First-principles data

compound  symmetry  system  functional  remark  result
SrMgAg$_4$Sn$_2$ intermetallic  R-3m  -  SevenNet-l3i5 (machine-learned potential)  -  heat of formation -0.25 eV atom⁻¹
mercury zinc sulfide HgZn$_6$S$_7$  R3m  -  r²SCAN+rVV10  doubtful: it includes the strain energy of another functional's geometry  heat of formation -0.88 eV atom⁻¹
Sc$_2$OsNi intermetallic  P4/mmm  -  r²SCAN  -  elastic constant C$_{33}$ 234.7 GPa; elastic constant C$_{44}$ 58.69 GPa; Poisson's ratio ν$_H$ in the Hill approximation 0.288; longitudinal sound speed in the polycrystalline material 5.143 km s⁻¹; v$_t$ (polycrystal) 2.808 km s⁻¹; θ$_D$ from the mean sound velocity 369.5 K
Pb$_3$SSe$_2$  P-3m1  +1.5% biaxial strain in the (0001) plane, other dimensions held  LDA  -  ΔE vs. the undeformed cell 4.860 meV atom⁻¹; average in-plane stress (tensile positive) 1.921 GPa
Fe3As  Pm-3n  -  revTPSS  -  magnetization M 1.82 μB/atom
CrOsCo$_4$Al$_2$ intermetallic  R-3m  -  GGA-PBEsol  -  average DOS within approximately ±0.2 eV of the Fermi level 0.695 states/eV per atom; DOS spin polarization near E$_F$ 55.73 %; maximum atom-resolved spin moment 1.871 μ_B
KAgO2  Pmmm  -  GGA-PBEsol  -  heat of formation -0.75 eV atom⁻¹
zirconium zinc cadmium nitride Zr$_4$ZnCdN  P-1  -  SOGGA  -  average DOS within approximately ±0.4 eV of the Fermi level 0.780 states/eV per atom
TaRhAu intermetallic  I4mm  -1.2% biaxial strain in the (001) plane  GGA-PBEsol  -  average DOS within approximately ±0.2 eV of the Fermi level 0.591 states/eV per atom; avg. Fermi velocity v$_F$ 3.664 10⁵ m/s; ΔE vs. the undeformed cell 5.769 meV atom⁻¹; average in-plane stress (tensile positive) -4.789 GPa
Mg$_3$Zn$_3$S$_4$Te$_2$  P3m1  -  GGA-PBEsol  without LO-TO splitting  highest-frequency Γ mode without LO–TO splitting 388 cm⁻¹
nickel germanide  Pm-3m  -  r²SCAN  -  average DOS within approximately ±0.2 eV of the Fermi level 0.458 states/eV per atom; avg. Fermi velocity v$_F$ 6.697 10⁵ m/s; Hill shear modulus 9.90 GPa; isotropic Young's modulus in the Voigt–Reuss–Hill (VRH) scheme 29.08 GPa; Poisson's ratio ν$_H$ in the Hill approximation 0.468; longitudinal sound speed in the polycrystalline material 4.396 km s⁻¹
Al2Ga2S5Se  C2  -  HSE  -  calculated bandgap 2.08 eV